DFT results

monoclinic Ti3Hf2C2N3 in Cm (under biaxial strain of -3% in the (010) plane) was studied in DFT-PBEsol, where its lattice constant a equals 9.913 Å, its lattice constant b equals 3.145 Å, its lattice constant c equals 7.356 Å, its density equals 9.378 g/cm³, its mean distance to the nearest neighbour equals 2.116 Å and its shortest distance from N to its first shell of neighbours equals 2.101 Å.
orthorhombic CaMgF4 in Cmcm was studied in PET-MAD-S 1.6+D3(BJ) (machine-learned potential), where its formation energy equals -3.99 eV/atom.
Within revPBE+D3(BJ), orthorhombic In3GaN3As in Amm2 is found to have a volume of 17.3 Å³/atom.
Within DFT (r2SCAN), orthorhombic VRuO4 in Cmmm (uniaxial [001] strain of +1.2%) (remark: doubtful: it includes the strain energy of another functional's geometry) is found to have an energy relative to the unstrained cell of 1.629 meV/atom.